First-principles data

InGaZnO4 with an amorphous structure, O atom (bonded to 1 In, 1 Ga and 2 Zn; 3.43 Å from the defect) at an O vacancy (charge +2; the missing O was bonded to 1 Ga and 3 Zn; nearest metals Zn at 2.1 Å, Zn at 2.6 Å, Zn at 2.7 Å, Ga at 2.9 Å and In at 3.5 Å) by LAK on r²SCAN geometries (remark: such values missed their lab check; a learned potential made the glass) → quadrupole coupling C_Q of ¹⁷O 1.76 MHz